DFT results

Task: estimate the r2SCAN+rVV10 result for anatase TiO₂ co-doped with 3 Ta and 1 Li on Ti sites per 16 formula units (lowest-energy config. found, stress σ = 0) (remark: this method missed its lab check; the rutile cell can't hold a distortion that may lower it; these methods wrongly put other TiO2 phases below rutile).
Answer: relative phase energy E − E(rutile) 22.8 meV per formula unit